With r²SCAN+rVV10, we obtain for a free-standing (111) film of 5 cation layers cut from polar orthorhombic (Pca21) HfO2 (polar axis c, 1×2 cell, with 1 × (F⁻ added on the positive face and O replaced by F on the negative face) per 90 Å² cell) (remark: not checked against measurements) a ⟨q_Bader⟩ of cations in cation layer 1 (numbered from the surface that P points to) of 2.64 e, a ⟨q_Bader⟩ of cations in cation layer 2 (numbered from the surface that P points to) of 2.66 e, a ⟨q_Bader⟩ of cations in cation layer 3 (numbered from the surface that P points to) of 2.67 e, a ⟨q_Bader⟩ of cations in cation layer 4 (numbered from the surface that P points to) of 2.67 e and a ⟨q_Bader⟩ of cations in cation layer 5 (numbered from the surface that P points to) of 2.64 e.

With r²SCAN+rVV10, we obtain for adsorbed WCl5 on amorphous SiO2 at an OH coverage of 4.1 groups per nm² (associative (non-dissociative) adsorption at 0.69 nm⁻²) (remark: one small patch, and a learned potential made the glass; the surface is metastable, as it has a lower form) a Q_Bader(adsorbate), net of -0.07 e, a vacuum energy level shift on adsorption of 0.44 eV and a magnitude of the net Hirshfeld spin moment on the adsorbate of 0.97 Bohr magnetons.

Calculations on the reaction Ru(tmm)(CO)3 → Ru(tmm)(CO)2* + CO* (Ru(tmm)(CO)3 = tricarbonyl(trimethylenemethane)ruthenium) at a full inhibitor layer of 1-octanethiol (bound by OctSH → C8H17S* + ½ H2; 6.1 per nm²), less one molecule per cell, on clean (111) facet of Cu (simulation cell cross-section 1.48 nm²) with rev-vdW-DF2//r²SCAN+rVV10 (remark: not checked against measurements; the inhibitors move aside, over an unknown barrier) yield an energy change of reaction from isolated reactants to adsorbed products of 2.71 eV.

Calculations on an O atom (bonded to 2 Ga and 2 Zn; 2.77 Å from the defect) at interstitial H (charge +1; as a hydroxyl; nearest metals Ga at 2.5 Å, Zn at 2.6 Å, Zn at 2.7 Å, In at 2.7 Å and Zn at 3.1 Å) in InGaZnO4 in the amorphous state with LAK on r²SCAN geometries (remark: such values missed their lab check; a learned potential made the glass) yield a nuclear quadrupole coupling constant C_Q of ¹⁷O of -2.04 MHz.

With r²SCAN+rVV10, we obtain for monoclinic (P21/c) Hf0.5Zr0.5O2 with Ga on 3.12% of the cation sites and F on 1.56% of the anion sites (stress-free, one quasi-random Zr16Hf15GaO63F cell) (remark: not checked against measurements) a ΔE vs. Pca2_1 of -38.2 meV per formula unit.

With r²SCAN+rVV10, we obtain for the reaction SiHCl3(g) → SiHCl2* + Cl* (dissociative adsorption; the two halves go to the two atoms of one dimer) at whichever two nearby dimer atoms give the lowest path (bare Si and bare Si) on 2×1-reconstructed clean Si(001) (periodic surface cell, 2.36 nm²) a ΔE_ZPE of the intrinsic activation barrier (adsorbed state → TS) of -0.01 eV, a change in the transition-state energy on including ZPE, versus separated reactants of 0.00 eV, a ZPE correction to the adsorption energy of the unreacted adsorbed state of 0.01 eV and a change in zero-point energy from the separated reactants to the product of 0.03 eV.

Calculations on the loss of hydrogen from SiH3N(C(CH3)(NCH3))(CH3)* to form SiH2N(C(CH3)(NCH3))(CH3)* and H* on the Si-terminated (111) facet of NiSi2 with rev-vdW-DF2 (remark: it probably has a faster way to split) yield a d(Si–H) at the transition state for the bond being cleaved of 1.66 Å, an imaginary frequency of the transition state (magnitude, rigid slab) of 189 cm^-1, a net Bader charge of the adsorbate at the transition state of -0.43 e and a ZPE correction to Ea,fwd of -0.09 eV.

With r²SCAN on HSE06 geometries, we obtain for the vacancy–nitrogen complex (V_O–N_O) in monoclinic HfZrO4 (HZO) (Pc) (polar orthorhombic phase, Hf and Zr in alternate (001) planes, charge 0, spin 1/2, on the O site with 1 Hf and 2 Zr at a mean 2.11 Å and the O site with 2 Hf and 2 Zr at a mean 2.19 Å, about C1 symmetry) a total net spin on hafnium atoms of 0.19 electrons, a total net spin on nitrogen atoms of 0.06 electrons, a total net spin on oxygen atoms of 0.29 electrons and a total net spin on zirconium atoms of 0.46 electrons.

With HSE06 hybrid DFT, we obtain for a zinc interstitial (Zn_i) in zinc-blende gallium phosphide (F-43m) (each chemical potential set to the energy per atom of the pure element) (remark: a lower state may be missing; the guest may have taken a host atom's site; not checked against measurements) a formation energy at the VBM for charge state 0 of 3.18 eV.

Calculations on DMAC (AlMe2Cl) on bare In0.5Ga0.5As(110) (associative (non-dissociative) adsorption at 0.69 nm⁻²) with ωB97M-V//r²SCAN+rVV10 (remark: the same calculation in r2SCAN+rVV10 missed its lab check; the alloy is an ordered stand-in; counts from the monomer, though the vapour can be largely dimers) yield an adsorption energy, defined as E(adsorbate/surface) − E(surface) − E(free adsorbate) of -1.73 eV.

Calculations on polar orthorhombic (space group No. 29) ZrO2 co-substituted with La (3.12% of cation sites) and Gd (3.12% of cation sites) plus compensating O-site vacancies (1.56% of O sites) (zero stress, single Zr30LaGdO63 SQS, lowest-energy unconstrained switching path found, 32 f.u. reversed) with HSE06 on r²SCAN+rVV10 geometries (remark: 4f levels left out) yield a computed bandgap (at the transition state) of 5.13 eV.

With RPBE//rev-vdW-DF2, we obtain for the reaction Ru(C2H5)Cp(CO)2* + O* → Ru(C2H4)Cp(CO)2* + OH* on Ru(10-15) (remark: this method puts whole depositions too far uphill) a surface reaction energy ΔE, each adsorbate in its own cell of -0.75 eV.

With ωB97X-D3(BJ), we obtain for gaseous RuH(PF3)2⁺ (singlet, cation of: hydridobis(trifluorophosphine)ruthenium) a Ru–H distance of 1.534 Å, a distance between the central Ru atom and a coordinating P atom of 2.130 Å, a θ_H-Ru-P of 84 deg and a P-Ru-P bond angle of 90 deg.

Calculations on the gas-phase dissociative ionization e⁻ + IrCp(CO)(N2) → IrCp(N2) + CO⁺ + 2 e⁻ with PBE0-D3(BJ)//ωB97X-D3(BJ) (remark: not checked against measurements) yield a 0 K thermochemical threshold energy of 16.91 eV.

With HSE06 hybrid DFT, we obtain for Co on Ga's site in wurtzite GaN (P63mc) (charge 0, spin 2, about Cs symmetry, nucleus: Ga with 4 N at 1.94 to 1.96 Å, 3.18 Å from the atom with the most spin, mean of 2 alike) (remark: the isotropic part lacks core polarization) a ⁶⁹Ga principal hyperfine coupling constant (smallest in magnitude) of 0.68 MHz, a ⁶⁹Ga principal hyperfine coupling constant (second largest in magnitude) of -1.67 MHz and a largest-magnitude principal value of the ⁶⁹Ga hyperfine tensor of -2.53 MHz.

With rev-vdW-DF2 on r²SCAN+rVV10 geometries, we obtain for one H2 molecule in borosilicate glass with a 4:15 molar ratio of boron to silicon (model composition Si30B8O72) (remark: not checked against measurements; the glass is a bond-switching model; in some cells one of the path's saddles is unconfirmed, so the barrier may be too low) an overall permeation barrier along the optimal minimum-energy path (MEP) through the glass, referenced to the isolated gas species (5-cell median) of 0.36 eV and an activation energy for diffusion, from the most stable site to the top of the easiest path through the glass (median of 5 cells) of 0.47 eV.

With r2SCAN meta-GGA, we obtain for an ordered alloy with Sb on 1 of 8 As sites in GaAs (F-43m) (neutral Ga8As7Sb cell of symmetry F-43m, in shear on (111) along [11-2], other stresses relaxed) (remark: not checked against measurements; earlier instabilities weren't tested) a theoretical shear strength at the first true-stress peak of 5.74 GPa, a shear strain (engineering) at peak stress of 31.5 % and a relative change in ideal shear strength τ_max vs. the pure host of -9.7 %.

With r²SCAN+rVV10//rev-vdW-DF2, we obtain for the reaction Ti(N(CH3)2)2(CH3)Cl* → Ti(N(CH3)2)2Cl* + CH3* on Al-terminated γ-TiAl(110) (remark: this method puts whole depositions too far uphill; the slab's lower magnetic state isn't used) a surface reaction energy ΔE, each adsorbate in its own cell of 0.09 eV.

Calculations on gaseous Ir(CO)⁻ (anion of: carbonyliridium) with ωB97M-V//ωB97X-D3(BJ) yield a GS spin multiplicity of 1.

Calculations on the reaction O-H* + butanal → O-(butanal·H)* on amorphous TiO2 with 4.1 OH per nm² (1.46 nm² cell) with optB88-vdW//r²SCAN+rVV10 (remark: r2SCAN+rVV10 missed its lab check on barriers; one patch of a glass that a learned potential made) yield an activation barrier from the adsorbed state of 0.72 eV and a saddle-point energy relative to the isolated reactants of -0.52 eV.

With GGA-PBEsol, we obtain for a perovskite SrTiO3/CaTiO3 (111) superlattice (2 and 2 cation planes in turn, stress-free, space group P1, pseudocubic axes a ≤ b ≤ c, single domain at 0 K and fixed strain) (remark: the same calculation in r2SCAN+rVV10 missed its lab check; functionals disagree on whether it's polar; seems to include a switch that may be irreversible; the cell is polar, so this may be a frozen ferroelectric's response; omits the quantum motion that keeps real SrTiO3 non-polar) a cross-plane relative permittivity εr between applied fields of ±1 MV/cm of 303, a polarization induced by 1 MV/cm (normal to the layers, in the stiffer sense) of 15.48 μC/cm², an energy density stored at 1 MV/cm (normal to the layers, in the stiffer sense) of 5.82 J/cm³, a polarization induced by 1 MV/cm (normal to the layers, in the softer sense) of 38.04 μC/cm² and an energy density stored at 1 MV/cm (normal to the layers, in the softer sense) of 5.81 J/cm³.

With ωB97M-V//ωB97X-D3(BJ), we obtain for electron-impact ion-pair formation from gas-phase Mo(CO)5(N2) producing Mo(CO)4(N2)⁻ and CO⁺ (remark: not checked against measurements) a 0 K thermochemical threshold energy of 14.18 eV.

With r²SCAN on r²SCAN+rVV10 geometries, we obtain for one Xe atom in porous organosilicate glass (SiCOH) with two methyl groups to three Si (modelled as Si27C18O45H54) (at one cell's lowest site, centred 3.23 Å from the nearest atom of the undisturbed glass, closest contact Xe to H 3.27 Å) (remark: not checked against measurements; the glass is a bond-switching model) an energy of solution from the gas phase (negative if energetically favourable) of -0.07 eV.

With r2SCAN meta-GGA, we obtain for a Ga atom (bonded to 5 O; to 6 O without the defect; 3.89 Å from the defect) at an O vacancy (charge 0; the missing O was bonded to 2 In and 2 Ga; nearest metals In at 2.0 Å, In at 2.0 Å, Ga at 2.1 Å, Ga at 2.5 Å and Ga at 3.1 Å) in amorphous ternary oxide containing indium and gallium in a mole ratio of 1 to 5 (remark: not checked against measurements; a learned potential made the glass; with the core hole its sign may differ) an initial-state ΔBE(Ga 1s) vs. the Ga mean in the defect-free film of -0.16 eV and a Ga 1s binding energy shift without final-state effects, relative to the same atom in the absence of the defect of -0.09 eV.